With PBEsol+D3, we obtain for a nanosheet of In4S3Se3 (Pm, no. 6) (number of layers: 2) (remark: doubtful) an electron affinity χ of 4.6 eV.

With HSEsol, we obtain for an I-for-Br substitution in a sheet of Br2FY (substitution level 1/18) an electron affinity χ of 3.4 eV.

With DFT-HSE06, we obtain for the (11-20) surface of ZnIn4P4S (R3m) (6.2 Å film) an electron affinity χ of 4.3 eV.

With DFT-r2SCAN, we obtain for CaO6SnTe (11-20) (P312, no. 149) (7.9 Å thick) an electron affinity χ of 5.3 eV.

Calculations on a film with its surfaces parallel to the (11-20) planes of KPZn (ca. 8 Å thick, outermost potassium exchanged for cesium) with DFT-HSE06 yield an electron affinity χ of 1.4 eV.

With HSEsol, we obtain for the (10-10) surface of NaIrS2 (P-3m1) (9.4 Å film) an electron affinity χ of 4.3 eV.

With DFT-HSE06, we obtain for the (100) surface of Sr2TiPtO6 (I4/m) (11.0 Å film) an electron affinity χ of 4.3 eV.

Calculations on the (001) surface of LaSbO4 (I41/a) (11.6 Å film) with DFT-PBEsol yield an electron affinity χ of 4.4 eV.

Calculations on a nanosheet of Si2Te with DFT-HSE06 yield an electron affinity χ of 4.1 eV.

Calculations on PbSn5Te6 (010) (C2/m, no. 12) (20.1 Å thick) with DFT (LDA) yield an electron affinity χ of 4.6 eV.

Calculations on HfLaO6Sb (11-20) (P312, no. 149) (10.8 Å thick) with DFT-PBEsol yield an electron affinity χ of 4.1 eV.

Calculations on a nanosheet of BrPoSc (Pmmn, no. 59) (number of layers: 1) with DFT (LDA) yield an electron affinity χ of 4.8 eV.

With PBEsol+D3, we obtain for AuBa2Sb (110) (Fm-3m, no. 225) (8.6 Å thick) an electron affinity χ of 2.8 eV.

With PBEsol+D3, we obtain for a nanosheet of SSb2Se2 (R3m, no. 160) (number of layers: 3) (remark: doubtful: the smearing may have much effect on the result) an electron affinity χ of 6.0 eV.

With DFT-HSE06, we obtain for a nanosheet of Ag2Cl6Hf an electron affinity χ of 3.8 eV.

Calculations on AlAs2In2Sb (010) (Cm, no. 8) (4.3 Å thick) with TASK yield an electron affinity χ of 3.1 eV.

With HSE12, we obtain for AgCl (100) (P4_2/mnm, no. 136) (3.5 Å thick) an electron affinity χ of 2.9 eV. Experiment gives AgCl (Fm-3m) an electron affinity of 3 eV.

With HSEsol, we obtain for a neutral In vacancy in a sheet of InSiTe3 (30-atom cell) (remark: doubtful: the run may have ended in a false, metastable or unconverged electronic or spin state) an electron affinity χ of 5.6 eV.

Calculations on a sheet of YbOBr (P4/nmm) (3 layers) with sX-LDA (remark: 4f levels left out) yield an electron affinity χ of 2.7 eV.

With HSE06+D3(BJ), we obtain for a nanosheet of Hf5S8Se2 (C2/m, no. 12) (number of layers: 2) an electron affinity χ of 4.9 eV.

With rMS-RPBEl, we obtain for CdHg4Se2Te3 (100) (I-4m2, no. 119) (9.0 Å thick) an electron affinity χ of 4.3 eV.

Calculations on Br6Hg2KNa (11-20) (R-3, no. 148) (14.2 Å thick) with HSE12+SOC yield an electron affinity χ of 3.7 eV.

Calculations on BiIn3S6 (010) (P2_1/m, no. 11) (3.9 Å thick) with HISS+SOC yield an electron affinity χ of 4.4 eV.

With optB86b-vdW, we obtain for a nanosheet of I2Mg2Se (P-3m1, no. 164) (number of layers: 1) an electron affinity χ of 3.6 eV.

With DFT-PBEsol, we obtain for Ga2MnO4 (010) (C2/m, no. 12) (7.5 Å thick) (remark: not the ground state) an electron affinity χ of 4.1 eV.

Calculations on the (100) surface of MgCd2S3 (Cmc21) (12.2 Å film) with r2SCAN+D3(BJ) yield an electron affinity χ of 3.9 eV.

With HISS, we obtain for Ba2CrFO3 (100) (P4/nmm, no. 129) (9.8 Å thick) an electron affinity χ of 1.1 eV.

With DFT-r2SCAN, we obtain for a Sn-for-Bi substitution in a sheet of Bi2F8Ni (substitution level 1/6) (remark: not the ground state; doubtful) an electron affinity χ of 5.6 eV.

With DFT-HSE06, we obtain for a sheet of Pb3CdSSe3 (Imm2) (1 layer) (remark: doubtful) an electron affinity χ of 3.1 eV.

With DFT-PBEsol, we obtain for AuPSr (11-20) (P-6m2, no. 187) (4.3 Å thick) an electron affinity χ of 2.8 eV.

Calculations on F6Fr3Ir (110) (Fm-3m, no. 225) (10.2 Å thick) with DFT-r2SCAN yield an electron affinity χ of 1.6 eV.

Calculations on the (001) surface of AlNbO4 (P2/c) (7.3 Å film) with DFT-r2SCAN yield an electron affinity χ of 3.8 eV.